Calculated properties

* Nb3Pd2 intermetallic [I4/mmm, no. 139], (101) surface plane, 11.0 Å film: HISS (remark: doubtful: it includes the strain energy of another functional's geometry) surface energy 2.51 J/m2
* LiCNS [Pnma]: HSE06 computed widest gap near the Fermi level 4.818 eV, computed gap between filled and empty levels 4.818 eV
* Na3TaS4 [I-42m], (100) surface, 6.2 Å film: PBEsol computed band gap 2.57 eV
* Ba3NiO4 [R-3c], Ta substituting for Ni, 1 in 4: r2SCAN lattice constant a 7.892 Å, lattice constant c 16.82 Å, mean distance from the doped site to its 3 nearest neighbours 1.841 Å, change in volume per atom 2.547 %
* MgZn5Te6 (magnesium zinc telluride) [P3m1, no. 156], substitutional aluminum impurity at the zinc site (site 2 of 5), 1 in 15: sX-LDA computed gap between filled and empty levels 0.000 eV
* Mg3Y3RhPd2 [P31m], neutral B interstitial, 27-atom cell: r2SCAN largest shift of a host atom 0.236 Å
* Ti4InSn intermetallic [P-6m2, no. 187]: LDA computed band gap 0.00 eV
* Pb4 S2 Se1 Sn4 Te5 [P2/m, no. 10]: vdW-DF3-opt1 volume 30.1 Å³/atom
* Ca2Pt2In intermetallic [C2/c, no. 15]: r2SCAN density of states within about 0.4 eV of the Fermi level 0.355 states/eV per atom
* MgLaZn intermetallic [P31m, no. 157], substitutional gallium impurity at the zinc site (next to 6 La and 3 Mg), 1 in 9: SevenNet-0 (machine-learned potential) substitution energy -0.69 eV
* La2Ir4CuP3 (lanthanum iridium copper phosphide) [P-4m2, no. 115], substitutional calcium impurity at the lanthanum site, 1 in 6: r2SCAN lattice constant a 4.132 Å, lattice constant c 9.858 Å, mean distance from the doped site to its 16 nearest neighbours 3.158 Å, change in volume per atom -0.830 %
* La2WMoC3 [Cm]: PBEsol (remark: without LO-TO splitting) highest zone-center phonon frequency 679 cm-1
* YSc2Rh3 intermetallic [P4/mmm, no. 123], neutral rhodium monovacancy (13-fold site), 24-atom cell: r2SCAN density of states within about 0.4 eV of the Fermi level 0.483 states/eV per atom
* HfZr5In4 intermetallic [P4/mmm, no. 123], (110) surface plane, 6.6 Å film: PBEsol surface energy 1.53 J/m2
* CaLaPd4Ga2 intermetallic [P-6m2, no. 187], (11-20) surface plane, 10.9 Å film: WC (remark: doubtful) density of states within about 0.2 eV of the Fermi level 0.561 states/eV per atom
* Cu2In2S3Te [C2], Pb substituting for Cu, 1 in 8: AM05 (remark: doubtful: it includes the strain energy of another functional's geometry) substitution energy 1.05 eV
* AgHg2InS4 (silver mercury indium sulfide) [Cm, no. 8]: HSEsol computed band gap 0.58 eV
* Hf3Si2 (hafnium silicide) [P4/mbm, no. 127], (101) surface plane, 9.6 Å film: HSE06 work function 3.69 eV
* As4 Co3 P4 Rh1 [P1, no. 1]: HSE06 volume 14.3 Å³/atom
* Ca5Pd4Ag intermetallic [P4/mmm, no. 123], (101) surface plane, 10.3 Å film: HSE06 density of states within about 0.2 eV of the Fermi level 0.406 states/eV per atom
* AcAt3, (0001) film, about 12 Å thick, with Br for the outermost At: HSE06 electron affinity 2.69 eV
* Ac1 Na1 Po2 (11-20) [R-3m, no. 166], 9.6 Å film: r2SCAN ionization energy 4.50 eV
* magnesium acetylide [P42/mnm, no. 136], substitutional cobalt impurity at the magnesium site, 1 in 16: PBEsol net spin moment of the cell 1 μB, largest spin moment on one atom 0.948 μB
* SnGeSi [I-4m2], C substituting for Ge, 25% C: PBEsol computed gap between filled and empty levels 0.000 eV